Computed values

RbAg3Te2 in P-3m1, +0.8% biaxial strain in the (0001) plane / r²SCAN+D4 (remark: without LO-TO splitting) / highest-frequency Γ mode without LO–TO splitting 225 cm-1
AuCd5 in P-62m / GGA-PBEsol (remark: without LO-TO splitting) / highest-frequency Γ mode without LO–TO splitting 154 cm-1